Q: What does rev-vdW-DF2//r2SCAN+rVV10 give for the reaction AlI2* + F* + SiI4(g) → AlI3* + SiFI3(g) at a top Al atom (originally bonded to 5 F) on α-AlF3(11-20) (1.39 nm² cell) (remark: not checked against measurements; a state may be metastable)?
A: The reaction energy of the ligand's uptake is 0.75 eV.

Task: estimate the r2SCAN+rVV10 result for an O vacancy in the near-interface region of amorphous Al2O3 on a single WSe2 layer (4.3 Å into the amorphous Al2O3 from interface 2, at a site bonded to 3 Al) (remark: one site in one model; shallow levels aren't counted; includes a wider rearrangement of the stack; the defect moves or rebonds away from this site; a lower structure may be missing).
Answer: stable charge across the gap of monolayer WSe2 2 e

Q: What does PBEsol with a finer k-mesh on r2SCAN+rVV10 geometries give for a shorted capacitor of polar (Pca21) HfO2 (001) between Ti-ended TiN(111) electrodes (8 cation planes thick, rock-salt TiN strained to fit the film, abrupt single-domain model, polarization counted from cubic fluorite, with 1/2 O added for each outermost cation at its top interface, polarized away from the top interface) (remark: the same calculation in HSE06 missed its lab check)?
A: The electron barrier (interface that the polarization points away from) is 0.85 eV, the electron barrier (interface that the polarization points toward) is 1.16 eV, the hole barrier (interface that the polarization points away from) is 3.55 eV and the hole barrier (interface that the polarization points toward) is 3.24 eV.

Q: What does r²SCAN give for an N dangling bond (backed by three Ga) with added F near the interface of Al2O3 on Al0.25Ga0.75N(0001) (1.2 Å into the Al0.25Ga0.75N from interface 2, the N face, (000-1), of Al0.25Ga0.75N against Al2O3) (remark: one site in one model; the site was built around H, so may be tight; a lower structure may be missing; not checked against measurements)?
A: The binding energy (positive if bound) relative to interstitial F 5.1 Å into the Al0.25Ga0.75N (Fermi level at the VBM of Al0.25Ga0.75N) is 3.07 eV.

Task: estimate the r2SCAN with half a core hole result for an O atom (of a hydroxyl; neighbours Ga at 1.88 Å (which has 4 O), Ga at 1.90 Å (4 O); H at 1.003 Å; 1.0 Å from the defect) at interstitial H (charge +1; as a hydroxyl; nearest metals Ga at 2.4 Å, Ga at 2.5 Å, Zn at 2.8 Å, Zn at 2.8 Å and Ga at 3.0 Å) in amorphous Ga-Zn-O with Ga:Zn = 1:1 (1 eV broadening, energy scale calibrated to ZnO's measured peak) (remark: not checked against measurements; a learned potential made the glass).
Answer: peak cross-section of the O K-edge absorption (1st of 2 peaks) 1.25 Mb and peak cross-section of the O K-edge absorption (2nd of 2 peaks) 1.32 Mb

Task: estimate the TASK result for oxygen interstitial near the heterointerface of an amorphous HfO2 film on amorphous Al2O3 (0.3 Å into the amorphous Al2O3 from interface 2, bonded to 2 Al + 1 Hf at charge 0, bonded to 2 Al + 1 Hf at charge -2) (remark: one site in one model; a metastable level in HSE06; includes a wider rearrangement of the stack; the defect moves or rebonds away from this site; not converged with the cell's size; the same calculation in HSE06 missed its lab check).
Answer: transition level above valence band of amorphous HfO2 (-1/-2) 0.84 eV

Task: estimate the r2SCAN+rVV10 with HSE06 band edges result for an Au atom occupying a Ge lattice site in orthorhombic GeSe (remark: a further charge may be stable; this method missed its lab check).
Answer: highest stable charge 0.00 e

Task: estimate the HSE06 on r2SCAN geometries result for an O atom (bonded to 1 In and 2 Ga; 2.73 Å from the defect) (the higher in coupling of 2 such) at an O vacancy holding two H (charge +2; as one H on metal and a hydroxyl; the missing O was bonded to 1 In, 2 Ga and 1 Zn; nearest metals Ga at 1.8 Å, Ga at 2.3 Å, In at 2.4 Å, Zn at 2.8 Å and Ga at 3.4 Å) in amorphous phase of In-Ga-Zn-O with 2:3:1 cation stoichiometry (remark: such values missed their lab check; a learned potential made the glass).
Answer: quadrupole coupling C_Q of ¹⁷O 4.46 MHz

Q: What does r2SCAN+rVV10 give for Au_n (n = 4) on O-precovered W(110) (½ ML O in threefold hollows, 2×1 periodicity) (lowest flat-lying form) (remark: the flat form isn't level)?
A: The shortest Au-Au distance within the cluster is 2.50 Å, the shortest distance to a surface O atom is 2.30 Å, the net Bader charge on the cluster is -0.57 e, the net Hirshfeld spin moment on the cluster is 0.0 μB and the adhesion energy against the free cluster frozen in this shape (positive if bound) is 6.57 eV.

Q: What does HSE06-D3(BJ)//r2SCAN+rVV10 give for the etch step (*Ge)Si(OH)3 + HF(g) → *GeH + SiF(OH)3(g) (HF breaking the last Si-Ge back bond) on (111) surface of germanium with every outermost atom terminated by a single hydrogen atom (1.25 nm² cell) (remark: its k-points omit Γ, so the gap may be too wide)?
A: The calculated gap of the thin slab with its surface states (before the step) is 1.82 eV, the highest occupied level of the slab (before the step, relative to vacuum) is -4.78 eV, the lowest unoccupied level of the slab (before the step, relative to vacuum) is -2.96 eV, the calculated gap of the thin slab with its surface states (at the transition state) is 1.83 eV, the calculated gap of the thin slab with its surface states (after the step, with any gaseous product gone) is 1.82 eV and the highest occupied level of the slab (after the step, with any gaseous product gone, relative to vacuum) is -4.87 eV.

Q: What does r2SCAN+rVV10 give for a surface Zn atom (bonded to 3 O, and to N of the adsorbate; 1.0 Å below the adsorbate-free surface's top heavy atom) beside intact adsorbed (3-dimethylaminopropyl)dimethylindium on amorphous InGaZnO4 with a surface OH density of 6.9 nm⁻² (coverage 0.86 per nm²) (remark: one small patch, and a learned potential made the glass; the surface is metastable, as it has a lower form; partly dissociated, with a bond stretched by over 18%; a bond of the surface opens)?
A: The shortest bond length Zn-O is 1.93 Å, the longest bond length Zn-O is 1.97 Å and the bond length Zn-N (to the adsorbate) is 2.14 Å.

Q: What does ωB97M-V//ωB97X-D3(BJ) give for the gas-phase reaction HfCpCl3 + B(OH)(OSiH3)2 → Hf(OB(OSiH3)2)Cl3 + CpH (second reactant: a molecular model of boron's hydroxyl; surface modeled: silica) (remark: not checked against measurements; another of the model's groups binds in the highest saddle, which may lie too low; part of the path wasn't followed, so the barrier may be higher)?
A: The activation enthalpy at 298 K (from separated reactants, singlet path) is 62.6 kJ/mol.

Task: estimate the r²SCAN result for a Ga atom (bonded to 5 O; to 6 O without the defect; 3.96 Å from the defect) at an O vacancy (charge 0; the missing O was bonded to 2 Ga and 1 Zn; nearest metals Zn at 1.6 Å, Ga at 1.7 Å, Ga at 1.7 Å, Ga at 3.2 Å and Ga at 3.7 Å) in amorphous Ga-Zn-O with Ga:Zn = 5:1 (remark: not checked against measurements; a learned potential made the glass; with the core hole its sign may differ).
Answer: initial-state Ga 1s binding-energy shift (relative to its element's mean in the defect-free film) -0.33 eV and initial-state Ga 1s binding-energy shift (relative to the same atom without the defect) -0.03 eV

Q: What does r²SCAN give for an As atom occupying a N lattice site in Al1 N1 (net spin 1 μB at charge +1 and 0 μB at charge 0) (remark: such values missed their lab check)?
A: The emission width at 0 K (electron capture at charge +1) is 0.53 eV.

Task: estimate the rev-vdW-DF2 result for the reaction Co(tmeda)(C2H4)* → Co(C2H4)* + tmeda* on Co(0001) (tmeda: tetramethylethylenediamine) (remark: this method puts whole depositions too far uphill).
Answer: reaction energy (each species adsorbed separately) 0.21 eV

Q: What does HSE06 give for the Si_2Ge≡Ge• dangling bond with added F, near the SiO2/relaxed Si0.5Ge0.5(001) interface (1.4 Å into the Si0.5Ge0.5 from interface 1) (remark: one site in one model; the site was built around H, so may be tight; a lower structure may be missing; not checked against measurements)?
A: The passivation reaction energy (negative if exothermic) exchanging atoms with F2 molecules (Fermi level at mid-gap of Si0.5Ge0.5) is -3.74 eV and the passivation reaction energy (negative if exothermic) from HF, releasing 1/2 H2 (Fermi level at mid-gap of Si0.5Ge0.5) is -0.83 eV.

Task: estimate the r²SCAN result for Ag-doped Σ9 (221)[1-10] symmetric tilt grain boundary of fcc Rh (one solute atom per 0.87 nm²) (remark: not checked against measurements; the host has moments that may be an artifact).
Answer: free-surface segregation energy from a substitutional site in bulk Rh (negative if bound) (solute at its most stable site on either fracture surface) -1.44 eV

Q: What does rev-vdW-DF2//r2SCAN+rVV10 give for a neutral Pb atom on Si's site in hydrogen-terminated Si(001)-2×1 surface, in-plane strain +1.5% (positive = tensile) (2.44 nm² cell) (remark: r2SCAN+rVV10 missed its lab check)?
A: The segregation energy from the ninth atomic layer to the top atomic layer (negative if favourable) is -0.12 eV, the segregation energy from the ninth atomic layer to the second atomic layer (negative if favourable) is -0.29 eV, the segregation energy from the ninth atomic layer to the third atomic layer (between the dimer rows) (negative if favourable) is -0.36 eV, the segregation energy from the ninth atomic layer to the third atomic layer (under a dimer row) (negative if favourable) is 0.10 eV, the segregation energy from the ninth atomic layer to the fourth atomic layer (between the dimer rows) (negative if favourable) is -0.26 eV and the segregation energy from the ninth atomic layer to the fourth atomic layer (under a dimer row) (negative if favourable) is 0.19 eV.

Q: What does RPBE//rev-vdW-DF2 give for NiCl2* dissociation to NiCl* + Cl* on the (100) face of Ni-terminated δ-Ni2Si, axes chosen so that b < a < c, carrying 5.7 I per nm² (1.05 nm² cell) (remark: the barrier may be too low, as DFT didn't follow the whole path)?
A: The reverse activation barrier from the separately adsorbed products is 0.88 eV, the energy of the transition state relative to the gas-phase reactant is -0.86 eV and the energy of the transition state less that on the clean surface, both relative to the gas is 1.66 eV.

Task: estimate the r2SCAN-D4/SMD//B3LYP-D4 result for OH⁻-induced Ge–Ge cleavage of Ge(OH)F2-GeH3 in water (cluster model for Ge) (3 further explicit waters, etchant at 1 mol/L, associative path) (remark: this method missed its lab check; the change with temperature is unreliable; ωB97M-V's barriers for Ge and SiGe are far above those from measured etch rates).
Answer: log10 of the Eyring rate per bond in s⁻¹ (80 °C, 1 mol/L of etchant) -5.2

Q: What does r2SCAN ΔSCF on r2SCAN+rVV10 geometries give for an N atom (bonded to 2 C and Ta, and to Ir of the surface; one of 2 alike) of intact adsorbed Ta(NtBu)(NEt2)3 on bare Ir(111) (coverage 0.63 per nm²) (remark: not checked against measurements)?
A: The core-level N 1s binding-energy shift (relative to N bonded to 2 C and Ta in gaseous Ta(NtBu)(NEt2)3, after adding the adsorbate-free surface's work function) is 0.73 eV, the initial-state part of the N 1s shift (relative to N bonded to 2 C and Ta in gaseous Ta(NtBu)(NEt2)3, after adding the adsorbate-free surface's work function) is 3.03 eV and the final-state (screening) part of the N 1s shift (relative to N bonded to 2 C and Ta in gaseous Ta(NtBu)(NEt2)3, after adding the adsorbate-free surface's work function) is -2.30 eV.

Q: What does PBEsol give for the band of the antisymmetric Si-C stretch of CH3 bonded to Si (mixed with the rock of CH3 bonded to Si; 2 modes per cell) at the reacting site after the step SiMe3(NMe2) → SiMe3* + NMe2* on bare hexagonal La2O3(0001) (1.2 nm² cell) (remark: the product may have lower forms)?
A: The mean length of the stretching bonds is 1.876 Å.

Task: estimate the r²SCAN result for an O atom (bonded to 2 In and 2 Zn at 1.99 to 2.30 Å) in amorphous In-Zn-O with In:Zn = 5:1 (defect-free, quenched sample 7) (remark: such values missed their lab check; a learned potential made the glass).
Answer: quadrupole coupling C_Q of ¹⁷O 3.84 MHz and field-gradient asymmetry η 0.76

Task: estimate the HSE06 on r2SCAN geometries result for an O atom (bonded to 3 In and 1 Zn at 2.11 to 2.39 Å) in amorphous In-Zn-O with In:Zn = 2:1 (defect-free, quenched sample 7) (remark: such values missed their lab check; a learned potential made the glass).
Answer: quadrupole coupling C_Q of ¹⁷O 3.17 MHz

Task: estimate the rev-vdW-DF2 result for the band of the bend of OH bonded to Si (mixed with the Si-O stretch of OH bonded to Si; motion of the slab's own bonds; 2 modes per cell) at the reacting site after the step O-HfI3* + H → O-HfI2* + HI (earlier: HfI4 binds at O-H and loses I as HI) on Q³ α-cristobalite SiO2(101) surface (4.9 SiOH nm⁻²) (1.6 nm² cell) (remark: such values missed their lab check in r2SCAN+rVV10; the product may have lower forms).
Answer: harmonic wavenumber (intensity-weighted mean) 893 cm-1

Task: estimate the optB88-vdW//rev-vdW-DF2 result for the reaction Cu(P(CH3)3)(acac)* → Cu(acac)* + P(CH3)3* on Al-terminated θ-CuAl2(001) precovered with 16.4 H per nm² (1.83 nm² cell, acac: acetylacetonate) (remark: the same calculation in rev-vdW-DF2 missed its lab check on clean surfaces' barriers; the saddle has no imaginary mode on a rigid slab; the surface itself rearranges; the layer rearranges into a higher form than its reference, and a lower one may exist; may include a further rebuilding of the surface; the clean surface's value is doubtful).
Answer: energy of the transition state less that on the clean surface, both relative to the gas 2.06 eV

Q: What does ωB97X-D3(BJ) give for the encounter complex for gas-phase conversion of RuF5 and SiH(CH3)3 into RuHF4 and SiF(CH3)3 by ligand exchange (quartet)?
A: The entropy at 298 K and 1 bar relative to the separated reactants is -156.3 J/(mol K), the Ru-Si distance (additional bond between the two reactants) is 3.10 Å, the Ru-Si Mayer bond order (additional bond between the two reactants) is 0.21, the total Hirshfeld charge on the first reactant's atoms is -0.28 e and the net spin population on the first reactant's atoms is 3.01.

Q: What does G0W0 from r2SCAN + r2SCAN+rVV10 relaxation energies give for a Rh atom occupying a Ga lattice site in ordered Ga0.5Al0.5Sb in P-4m2, No. 115 (an ordered alloy) (remark: spin-orbit coupling matters here, and is left out; less sure for a partly filled d or f shell; a lower state may be missing; not converged with the cell's size; not checked against measurements)?
A: The transition level above valence band (+1/0) is 0.38 eV and the transition level above valence band (0/-1) is 0.76 eV.

Task: estimate the ωB97M-V/SMD//B3LYP-D4 result for the aqueous cleavage of the Si-H bond of Si(GeH3)3-H (a cluster model of SiGe) by water (helped by H3PO4) (3 further explicit waters, etchant at 1 mol/L, direct path with no adduct) (remark: this method missed its lab check).
Answer: gas-phase electronic part of the Gibbs energy barrier at 25 °C 95.4 kJ/mol, continuum solvation part of the Gibbs energy barrier at 25 °C -2.0 kJ/mol, zero-point part of the Gibbs energy barrier at 25 °C -5.2 kJ/mol, thermal enthalpy part of the Gibbs energy barrier at 25 °C -0.6 kJ/mol and entropic (-TΔS) part of the Gibbs energy barrier at 25 °C 59.9 kJ/mol

Task: estimate the HSE06 result for a normal near-interface Si-Si bond with F introduced at the site in model 2 of the SiO2/Si(001) stack (1.9 Å into the Si from interface 1) (remark: one site in one model).
Answer: net spin moment (charge state 0) 1 μB, length of the F atom's shortest bond, to Si (charge state 0) 1.607 Å, intrinsic atomic orbital (IAO) charge of the F atom (charge state 0) -0.55 e and largest Hirshfeld spin of one atom, on Si (charge state 0) 0.54 μB

Task: estimate the TASK on r2SCAN geometries result for silicon-doped GaSb (F-43m) with a dopant concentration of 5.5×10²⁰ atoms/cm³ (3.12% of the gallium replaced) (periodic array of neutral dopants, at the undoped r2SCAN+rVV10 lattice, no spin-orbit coupling) (remark: not checked against measurements).
Answer: energy of the conduction valley at L relative to the band edge (undoped host) 0.225 eV, change on doping in the energy of the conduction valley at L relative to the band edge -0.010 eV, energy of the conduction valley at 0.81 of the way from Γ to X relative to the band edge (undoped host) 0.684 eV and change on doping in the energy of the conduction valley at 0.81 of the way from Γ to X relative to the band edge 0.005 eV

Task: estimate the PBEsol on HSE06 geometries result for a defect pair of a Nb atom occupying a Hf lattice site and an Y atom occupying a Hf lattice site in monoclinic HfO2 in P21/c, No. 14 (charge +1, spin 1/2, about C1 symmetry, nucleus: Y with 7 O at 2.16 to 2.37 Å, part of the defect, 2.37 Å from the atom with the most spin).
Answer: net spin on the atom (in its Voronoi cell) -0.004 electrons